First-principles data

When an H atom (of a hydroxyl; nearest O at 1.004 and 1.68 Å; its O has Zn at 2.01 Å (which has 4 O), Zn at 2.03 Å (4 O), In at 2.19 Å (6 O)) at interstitial H (charge +1; as a hydroxyl; nearest metals Zn at 2.4 Å, Zn at 2.4 Å, In at 2.6 Å, Zn at 2.7 Å and In at 2.9 Å) in melt-quenched amorphous InGaZnO4 (quench rate 3 K/ps) is calculated with r²SCAN (remark: such values missed their lab check, which had only other elements; a learned potential made the glass), the ²H QCC (C_Q) is 0.184 MHz and the quadrupole asymmetry parameter η is 0.02.
When an H atom (of a hydroxyl; nearest O at 1.005 and 1.50 Å; its O has Zn at 2.14 Å (which has 4 O), In at 2.16 Å (6 O), In at 2.22 Å (6 O)) at interstitial H (charge -1; as a hydroxyl; nearest metals Zn at 2.5 Å, Ga at 2.5 Å, Zn at 2.5 Å, In at 2.6 Å and In at 2.8 Å) in amorphous In-Ga-Zn-O (In:Ga:Zn = 3:1:1) is calculated with HSE06 on r²SCAN geometries (remark: such values missed their lab check, which had only other elements; a learned potential made the glass; it may ionize in a larger cell; metals trap two of the electrons, and in HSE06 such forms are almost never as stable as charge +1; includes a lasting rearrangement of the glass), the ²H QCC (C_Q) is 0.178 MHz and the quadrupole asymmetry parameter η is 0.06.
When an H atom (of a hydroxyl; nearest O at 0.976 and 2.00 Å; its O has In at 2.07 Å (which has 5 O), In at 2.14 Å (6 O)) at interstitial H (charge +1; as a hydroxyl; nearest metals In at 2.6 Å, Ga at 2.6 Å, In at 2.8 Å, In at 3.1 Å and In at 3.1 Å) in amorphous In-Ga-Zn-O (In:Ga:Zn = 3:2:1) is calculated with HSE06 on r²SCAN geometries (remark: such values missed their lab check, which had only other elements; a learned potential made the glass; includes a lasting rearrangement of the glass), the ²H QCC (C_Q) is 0.260 MHz and the quadrupole asymmetry parameter η is 0.04.
When an H atom (neighbours In at 1.75 Å (which has 5 O); nearest O at 2.58 and 2.66 Å) at interstitial H (charge -1; as H on metal; nearest metals In at 1.8 Å, Ga at 2.6 Å, Zn at 2.7 Å, Zn at 2.7 Å and In at 2.7 Å) in amorphous In-Ga-Zn-O (In:Ga:Zn = 2:1:1) is calculated with HSE06 on r²SCAN geometries (remark: such values missed their lab check, which had only other elements; a learned potential made the glass; usually not the lowest form at this charge; includes a lasting rearrangement of the glass), the ²H QCC (C_Q) is 0.055 MHz and the quadrupole asymmetry parameter η is 0.10.
We ran HSE06 on r²SCAN geometries on an H atom (of a hydroxyl; nearest O at 0.982 and 2.13 Å; its O has Zn at 2.12 Å (which has 4 O), In at 2.19 Å (5 O), In at 2.20 Å (6 O)) at interstitial H (charge +1; as a hydroxyl; nearest metals In at 2.5 Å, In at 2.6 Å, Zn at 2.8 Å, In at 3.1 Å and Ga at 3.3 Å) in amorphous In-Ga-Zn-O (In:Ga:Zn = 10:1:1) (remark: such values missed their lab check, which had only other elements; a learned potential made the glass) and found that its ²H QCC (C_Q) is 0.249 MHz and its quadrupole asymmetry parameter η is 0.04.
When an H atom (of a hydroxyl; nearest O at 1.020 and 1.53 Å; its O has Zn at 2.00 Å (which has 4 O), In at 2.17 Å (6 O), In at 2.24 Å (6 O)) at interstitial H (charge +1; as a hydroxyl; nearest metals Zn at 2.3 Å, Zn at 2.4 Å, In at 2.4 Å, Zn at 2.4 Å and In at 2.8 Å) in a-InZnO (In:Zn = 1:2) is calculated with HSE06 on r²SCAN geometries (remark: such values missed their lab check, which had only other elements; a learned potential made the glass), the ²H QCC (C_Q) is 0.147 MHz and the quadrupole asymmetry parameter η is 0.05.
When an H atom (of a hydroxyl; nearest O at 0.980 and 2.12 Å; its O has Ga at 1.93 Å (which has 4 O), In at 2.23 Å (6 O)) at interstitial H (charge +1; as a hydroxyl; nearest metals Ga at 2.5 Å, In at 2.7 Å, Ga at 2.9 Å, Ga at 3.2 Å and In at 3.2 Å) in a-InGaO (In:Ga = 3:1) is calculated with LAK on r²SCAN geometries (remark: such values missed their lab check, which had only other elements; a learned potential made the glass), the ²H QCC (C_Q) is 0.252 MHz and the quadrupole asymmetry parameter η is 0.05.
We ran LAK on r²SCAN geometries on an H atom (neighbours Ga at 1.62 Å (which has 3 O), Zn at 1.79 Å (3 O); nearest O at 2.75 and 2.77 Å; H at 1.86 Å) at an O vacancy holding two H (charge +2; as one H on metal and a hydroxyl; the missing O was bonded to 2 Ga and 1 Zn; nearest metals Ga at 1.4 Å, Zn at 1.9 Å, Ga at 2.3 Å, Zn at 3.6 Å and Zn at 3.6 Å) in a-GaZnO (Ga:Zn = 1:5) (remark: such values missed their lab check, which had only other elements; a learned potential made the glass; includes a lasting rearrangement of the glass) and found that its ²H QCC (C_Q) is 0.075 MHz and its quadrupole asymmetry parameter η is 0.35.
When an H atom (of a hydroxyl; nearest O at 0.986 and 1.77 Å; its O has Ga at 1.93 Å (which has 4 O), In at 2.17 Å (6 O)) at interstitial H (charge -1; as a hydroxyl; nearest metals Ga at 2.4 Å, In at 2.6 Å, Ga at 2.6 Å, In at 3.0 Å and Zn at 3.1 Å) in amorphous In-Ga-Zn oxide (In:Ga:Zn = 2:3:1) is calculated with HSE06 on r²SCAN geometries (remark: such values missed their lab check, which had only other elements; a learned potential made the glass; metals trap two of the electrons, and in HSE06 such forms are almost never as stable as charge +1), the ²H QCC (C_Q) is 0.226 MHz and the quadrupole asymmetry parameter η is 0.13.
We ran LAK on r²SCAN geometries on an H atom (neighbours Zn at 1.63 Å (which has 3 O), In at 2.09 Å (5 O); nearest O at 2.49 and 2.63 Å) at interstitial H (charge -1; as H on metal; nearest metals Zn at 1.6 Å, In at 2.1 Å, In at 3.1 Å, In at 3.6 Å and Zn at 3.6 Å) in amorphous In-Zn oxide (In:Zn = 2:1) (remark: such values missed their lab check, which had only other elements; a learned potential made the glass; usually not the lowest form at this charge) and found that its ²H QCC (C_Q) is 0.056 MHz and its quadrupole asymmetry parameter η is 0.39.
We ran HSE06 on r²SCAN geometries on an H atom (neighbours Zn at 1.62 Å (which has 3 O), In at 2.01 Å (5 O); nearest O at 2.65 and 2.70 Å) at an O vacancy holding one H (charge +1; as H on metal; the missing O was bonded to 3 In and 1 Zn; nearest metals In at 1.9 Å, Zn at 2.0 Å, In at 2.5 Å, In at 3.1 Å and Zn at 3.5 Å) in amorphous In-Ga-Zn-O (In:Ga:Zn = 4:2:3) (remark: such values missed their lab check, which had only other elements; a learned potential made the glass) and found that its ²H QCC (C_Q) is 0.077 MHz and its quadrupole asymmetry parameter η is 0.13.
When an H atom (neighbours Ga at 1.65 Å (which has 3 O), Zn at 1.74 Å (3 O); nearest O at 2.67 and 2.72 Å) at an O vacancy holding one H (charge -1; as H on metal; the missing O was bonded to 1 Ga and 2 Zn; nearest metals Ga at 1.9 Å, Zn at 2.0 Å, Zn at 2.5 Å, Zn at 3.5 Å and Zn at 3.6 Å) in amorphous In-Ga-Zn-O (In:Ga:Zn = 1:1:4) is calculated with HSE06 on r²SCAN geometries (remark: such values missed their lab check, which had only other elements; a learned potential made the glass; metals trap two of the electrons, and in HSE06 such forms are almost never as stable as charge +1; includes a lasting rearrangement of the glass), the ²H QCC (C_Q) is 0.062 MHz and the quadrupole asymmetry parameter η is 0.53.
When an H atom (of a hydroxyl; nearest O at 1.048 and 1.45 Å; its O has Ga at 1.89 Å (which has 4 O), Ga at 1.89 Å (4 O)) at interstitial H (charge +1; as a hydroxyl; nearest metals Ga at 2.2 Å, Ga at 2.3 Å, Ga at 2.6 Å, Ga at 2.8 Å and Ga at 3.4 Å) in amorphous Ga-Zn oxide (Ga:Zn = 2:1) is calculated with r²SCAN (remark: such values missed their lab check, which had only other elements; a learned potential made the glass), the ²H QCC (C_Q) is 0.108 MHz and the quadrupole asymmetry parameter η is 0.26.
We ran LAK on r²SCAN geometries on an H atom (of a hydroxyl; nearest O at 0.977 and 2.00 Å; its O has Zn at 2.05 Å (which has 4 O), Zn at 2.05 Å (4 O), Ga at 2.19 Å (5 O)) at interstitial H (charge +1; as a hydroxyl; nearest metals Zn at 2.4 Å, Zn at 2.4 Å, Zn at 2.5 Å, Ga at 2.6 Å and Ga at 2.7 Å) in a-GaZnO (Ga:Zn = 1:1) (remark: such values missed their lab check, which had only other elements; a learned potential made the glass; includes a lasting rearrangement of the glass) and found that its ²H QCC (C_Q) is 0.257 MHz and its quadrupole asymmetry parameter η is 0.07.
We ran r²SCAN on an H atom (of a hydroxyl; nearest O at 1.008 and 1.55 Å; its O has Ga at 1.95 Å (which has 3 O), In at 2.14 Å (6 O)) at interstitial H (charge -1; as a hydroxyl; nearest metals Ga at 2.4 Å, In at 2.5 Å, Ga at 2.8 Å, Ga at 2.9 Å and In at 3.0 Å) in amorphous In-Ga-Zn-O (In:Ga:Zn = 1:2:1) (remark: such values missed their lab check, which had only other elements; a learned potential made the glass; it may ionize in a larger cell; metals trap two of the electrons, and in HSE06 such forms are almost never as stable as charge +1; includes a lasting rearrangement of the glass) and found that its ²H QCC (C_Q) is 0.177 MHz and its quadrupole asymmetry parameter η is 0.07.
We ran LAK on r²SCAN geometries on an H atom (neighbours Ga at 1.80 Å (which has 4 O), In at 2.04 Å (5 O), In at 2.25 Å (4 O); nearest O at 2.38 and 2.40 Å) at an O vacancy holding one H (charge +1; as H on metal; the missing O was bonded to 2 In and 1 Ga; nearest metals Ga at 1.8 Å, In at 2.1 Å, In at 2.2 Å, Ga at 3.1 Å and Ga at 3.2 Å) in amorphous In-Ga-Zn oxide (In:Ga:Zn = 1:3:2) (remark: such values missed their lab check, which had only other elements; a learned potential made the glass) and found that its ²H QCC (C_Q) is -0.033 MHz and its quadrupole asymmetry parameter η is 0.49.
When an H atom (of a hydroxyl; nearest O at 0.992 and 1.80 Å; its O has Zn at 2.02 Å (which has 4 O), In at 2.25 Å (5 O), In at 2.40 Å (5 O)) at interstitial H (charge +1; as a hydroxyl; nearest metals Zn at 2.5 Å, In at 2.6 Å, Ga at 2.6 Å, In at 2.7 Å and In at 3.0 Å) in amorphous In-Ga-Zn-O (In:Ga:Zn = 4:1:1) is calculated with r²SCAN (remark: such values missed their lab check, which had only other elements; a learned potential made the glass), the ²H QCC (C_Q) is 0.216 MHz and the quadrupole asymmetry parameter η is 0.03.
When an H atom (neighbours In at 1.73 Å (which has 4 O), Zn at 2.00 Å (4 O); nearest O at 2.29 and 2.77 Å) at an O vacancy holding one H (charge -1; as H on metal; the missing O was bonded to 1 In and 2 Zn; nearest metals Zn at 1.8 Å, In at 2.1 Å, Zn at 2.8 Å, Zn at 2.8 Å and Zn at 3.0 Å) in amorphous In-Ga-Zn-O (In:Ga:Zn = 1:3:6) is calculated with r²SCAN (remark: such values missed their lab check, which had only other elements; a learned potential made the glass; it may ionize in a larger cell; metals trap two of the electrons, and in HSE06 such forms are almost never as stable as charge +1), the ²H QCC (C_Q) is 0.058 MHz and the quadrupole asymmetry parameter η is 0.18.
We ran HSE06 on r²SCAN geometries on an H atom (of a hydroxyl; nearest O at 1.051 and 1.40 Å; its O has In at 2.17 Å (which has 6 O), In at 2.28 Å (6 O), In at 2.46 Å (4 O)) at interstitial H (charge -1; as a hydroxyl; nearest metals Zn at 2.4 Å, Zn at 2.5 Å, In at 2.6 Å, In at 2.6 Å and In at 2.7 Å) in amorphous In-Ga-Zn-O (In:Ga:Zn = 2:1:3) (remark: such values missed their lab check, which had only other elements; a learned potential made the glass; metals trap two of the electrons, and in HSE06 such forms are almost never as stable as charge +1; includes a lasting rearrangement of the glass) and found that its ²H QCC (C_Q) is 0.103 MHz and its quadrupole asymmetry parameter η is 0.06.
We ran LAK on r²SCAN geometries on an H atom (of a hydroxyl; nearest O at 0.973 and 2.19 Å; its O has In at 2.25 Å (which has 5 O), In at 2.31 Å (5 O), In at 2.50 Å (5 O)) at interstitial H (charge -1; as a hydroxyl; nearest metals In at 2.6 Å, Zn at 2.6 Å, In at 2.6 Å, Zn at 2.7 Å and In at 2.9 Å) in a-InZnO (In:Zn = 1:1) (remark: such values missed their lab check, which had only other elements; a learned potential made the glass; it may ionize in a larger cell; metals trap two of the electrons, and in HSE06 such forms are almost never as stable as charge +1) and found that its ²H QCC (C_Q) is 0.278 MHz and its quadrupole asymmetry parameter η is 0.03.
We ran LAK on r²SCAN geometries on an H atom (neighbours Ga at 1.62 Å (which has 4 O), In at 2.17 Å (5 O); nearest O at 2.46 and 2.49 Å; H at 2.28 Å) at an O vacancy holding two H (charge 0; as two H on metals; the missing O was bonded to 3 In and 1 Ga; nearest metals Ga at 1.9 Å, In at 2.2 Å, In at 2.3 Å, In at 2.5 Å and In at 3.4 Å) in amorphous In-Ga oxide (In:Ga = 2:1) (remark: such values missed their lab check, which had only other elements; a learned potential made the glass) and found that its ²H QCC (C_Q) is 0.057 MHz and its quadrupole asymmetry parameter η is 0.48.
When an H atom (neighbours In at 1.73 Å (which has 4 O), Zn at 2.00 Å (4 O); nearest O at 2.34 and 2.64 Å) at an O vacancy holding two H (charge 0; as two H on metals; the missing O was bonded to 3 In and 1 Zn; nearest metals In at 2.1 Å, Zn at 2.3 Å, In at 2.5 Å, In at 2.6 Å and Zn at 3.4 Å) in amorphous In-Ga-Zn oxide (In:Ga:Zn = 1:1:2) is calculated with LAK on r²SCAN geometries (remark: such values missed their lab check, which had only other elements; a learned potential made the glass; includes a lasting rearrangement of the glass), the ²H QCC (C_Q) is 0.059 MHz and the quadrupole asymmetry parameter η is 0.26.
When an H atom (neighbours Zn at 1.62 Å (which has 3 O), In at 2.06 Å (4 O); nearest O at 2.48 and 2.49 Å) at interstitial H (charge -1; as H on metal; nearest metals Zn at 1.6 Å, In at 2.1 Å, Zn at 2.5 Å, Ga at 2.5 Å and Zn at 3.2 Å) in amorphous In-Ga-Zn-O (In:Ga:Zn = 2:1:2) is calculated with HSE06 on r²SCAN geometries (remark: such values missed their lab check, which had only other elements; a learned potential made the glass; usually not the lowest form at this charge; includes a lasting rearrangement of the glass), the ²H QCC (C_Q) is 0.063 MHz and the quadrupole asymmetry parameter η is 0.29.
We ran HSE06 on r²SCAN geometries on an H atom (neighbours In at 1.82 Å (which has 4 O), In at 1.94 Å (4 O); nearest O at 2.58 and 2.58 Å) at an O vacancy holding one H (charge +1; as H on metal; the missing O was bonded to 3 In and 1 Ga; nearest metals In at 2.0 Å, In at 2.2 Å, In at 2.3 Å, Ga at 2.8 Å and Zn at 3.2 Å) in amorphous In-Ga-Zn-O (In:Ga:Zn = 3:1:2) (remark: such values missed their lab check, which had only other elements; a learned potential made the glass) and found that its ²H QCC (C_Q) is 0.053 MHz and its quadrupole asymmetry parameter η is 0.60.
When an H atom (of a hydroxyl; nearest O at 1.006 and 1.67 Å; its O has Zn at 1.97 Å (which has 4 O), Zn at 2.07 Å (4 O), Zn at 2.15 Å (4 O)) at interstitial H (charge +1; as a hydroxyl; nearest metals Zn at 2.4 Å, Zn at 2.5 Å, Zn at 2.6 Å, In at 2.7 Å and Zn at 2.8 Å) in a-InZnO (In:Zn = 1:3) is calculated with HSE06 on r²SCAN geometries (remark: such values missed their lab check, which had only other elements; a learned potential made the glass; includes a lasting rearrangement of the glass), the ²H QCC (C_Q) is 0.181 MHz and the quadrupole asymmetry parameter η is 0.07.
When an H atom (of a hydroxyl; nearest O at 1.033 and 1.43 Å; its O has Zn at 1.98 Å (which has 3 O), Zn at 2.05 Å (5 O), Ga at 2.26 Å (4 O)) at interstitial H (charge -1; as a hydroxyl; nearest metals Zn at 2.3 Å, Zn at 2.4 Å, Ga at 2.6 Å, Ga at 2.6 Å and Ga at 2.9 Å) in a-GaZnO (Ga:Zn = 1:2) is calculated with HSE06 on r²SCAN geometries (remark: such values missed their lab check, which had only other elements; a learned potential made the glass; metals trap two of the electrons, and in HSE06 such forms are almost never as stable as charge +1), the ²H QCC (C_Q) is 0.130 MHz and the quadrupole asymmetry parameter η is 0.06.
We ran r²SCAN on an H atom (neighbours Zn at 1.59 Å (which has 3 O), Zn at 1.68 Å (4 O); nearest O at 2.30 and 2.51 Å) at an O vacancy holding one H (charge -1; as H on metal; the missing O was bonded to 2 In and 2 Zn; nearest metals In at 1.6 Å, In at 1.9 Å, In at 2.5 Å, Zn at 2.5 Å and Zn at 2.8 Å) in amorphous In-Ga-Zn-O (In:Ga:Zn = 5:1:6) (remark: such values missed their lab check, which had only other elements; a learned potential made the glass; it may ionize in a larger cell; metals trap two of the electrons, and in HSE06 such forms are almost never as stable as charge +1; includes a lasting rearrangement of the glass) and found that its ²H QCC (C_Q) is 0.070 MHz and its quadrupole asymmetry parameter η is 0.41.
We ran r²SCAN on an H atom (of a hydroxyl; nearest O at 0.993 and 1.78 Å; its O has In at 2.24 Å (which has 5 O), In at 2.25 Å (6 O), In at 2.37 Å (6 O)) at interstitial H (charge -1; as a hydroxyl; nearest metals In at 2.6 Å, In at 2.8 Å, In at 2.9 Å, Ga at 3.0 Å and In at 3.1 Å) in amorphous In-Ga-Zn oxide (In:Ga:Zn = 2:2:1) (remark: such values missed their lab check, which had only other elements; a learned potential made the glass; the structure isn't a minimum in HSE06; metals trap two of the electrons, and in HSE06 such forms are almost never as stable as charge +1; includes a lasting rearrangement of the glass) and found that its ²H QCC (C_Q) is 0.214 MHz and its quadrupole asymmetry parameter η is 0.07.
We ran r²SCAN on an H atom (neighbours Ga at 1.81 Å (which has 4 O), In at 1.87 Å (5 O); nearest O at 2.43 and 2.44 Å) at interstitial H (charge -1; as H on metal; nearest metals Ga at 1.8 Å, In at 1.9 Å, In at 2.7 Å, Ga at 2.9 Å and Ga at 3.4 Å) in a-InGaO (In:Ga = 1:2) (remark: such values missed their lab check, which had only other elements; a learned potential made the glass; usually not the lowest form at this charge) and found that its ²H QCC (C_Q) is 0.072 MHz and its quadrupole asymmetry parameter η is 0.06.